Formula; Method; Result
BaSrTi2O6 (110) (I4mm) [perovskite (100)] on CaS (100) (Fm-3m); r2SCAN+rVV10; "work of separation 1.75 J/m²; shortest distance across 2.43 Å; interface dipole 0.07 eV"
WC (10-10) (P-6m2) on Ca (111) (Fm-3m); r2SCAN+rVV10; "work of separation 2.99 J/m²; shortest distance across 2.43 Å; contact potential 2.45 eV"